DFT results

GaAl7N8 [Cm], As on Al's site, an ordered alloy, on the 2a site with 4 N neighbours at a mean 1.90 Å
functional: r²SCAN with HSE06 band edges
ZPL energy for hole capture by the 0 charge state: 2.98 eV
reorganisation energy λ for hole capture by a centre of charge 0: 1.21 eV
avg. phonon energy (h⁺ capture at q = 0): 57 meV
HR factor S, lower limit (h⁺ capture, charge state 0): 21.1
classical barrier ΔE_b for non-radiative hole capture in the 0 charge state: 0.65 eV
emission FWHM at 300 K for hole capture in charge state 0: 0.69 eV

Si2ON2 [Cmc21], Cl on N's site
functional: DD-RSH-CAM
remark: a charge may not be stable
ZPL energy for hole capture by the -1 charge state: 5.38 eV
reorganisation energy λ for hole capture by a centre of charge -1: 1.68 eV
E_em (radiative h⁺ capture, initial charge -1): 3.70 eV
emission FWHM at 300 K for hole capture in charge state -1: 0.85 eV

In3AlAs4 [P-43m], B_{As}, ordered phase of the alloy
functional: r²SCAN+rVV10 with HSE06 band edges
zero-phonon line (ZPL) for electron capture at q = -1: 0.55 eV
lattice reorganization energy λ (e⁻ capture, initial q = -1): 0.19 eV
average phonon energy ⟨ħω⟩ for electron trapping at a defect of charge -1: 31 meV
Huang–Rhys factor S (lower bound, electron capture, q = -1): 5.9
classical electron capture barrier ΔE_b (initial charge -1): 0.18 eV
300 K emission peak width (FWHM) for capture of a CBM electron by the -1 charge state: 0.24 eV

Al7BN8 [Cm], Mo_{Al}, ordered alloy, Wyckoff position 4b, coordinated by 4 N at an average distance of 1.90 Å
functional: DD-RSH-CAM
zero-phonon line (ZPL) for electron capture at q = +2: 3.29 eV
lattice reorganization energy λ (e⁻ capture, initial q = +2): 0.71 eV
average phonon energy ⟨ħω⟩ for electron trapping at a defect of charge +2: 104 meV
classical electron capture barrier ΔE_b (initial charge +2): 2.33 eV
E_em (radiative e⁻ capture, initial charge +2): 2.58 eV
300 K emission peak width (FWHM) for capture of a CBM electron by the +2 charge state: 0.65 eV